With PBEsol, we obtain for a Sr$_{\mathrm{Ca}}$ center in Ca$_2$YPt$_9$ (space group #12) (1 in 6) a density of states within about 0.4 eV of the Fermi level of 0.625 states/eV per atom.